DFT results

Task: estimate the r²SCAN result for NaAg₅As₂S₈ (Pm).
Answer: average distance between Ag and its 4 nearest neighbours 2.559 Å and average distance between Na and its 4 nearest neighbours 2.759 Å

Q: What does GGA-PBEsol give for Li3AgHg2Si2Se8 (P1)?
A: The average distance between Ag and its 4 nearest neighbours is 2.598 Å.

Task: estimate the r²SCAN result for CuAgHgSiSe2Te2 (Aem2).
Answer: average distance between Ag and its 4 nearest neighbours 2.765 Å

Q: What does r²SCAN give for AgAsO₂ (C2)?
A: The average distance between Ag and its 4 nearest neighbours is 2.440 Å.

Task: estimate the r²SCAN result for La₆AgAuO₁₂ (C2/m).
Answer: average distance between Ag and its 4 nearest neighbours 2.006 Å

Task: estimate the HSE result for Cu₃AgCd₂I₈ (C2).
Answer: average distance between Ag and its 4 nearest neighbours 2.842 Å and average distance between Cu and its 4 nearest neighbours 2.655 Å

Q: What does r²SCAN give for CuAg₃Zn₂Sn₂S₈ (P1)?
A: The average distance between Ag and its 4 nearest neighbours is 2.548 Å.

Q: What does HSE give for AgAuO₃ (Cc)?
A: The average distance between Ag and its 4 nearest neighbours is 2.019 Å and the average distance between Au and its 4 nearest neighbours is 1.990 Å.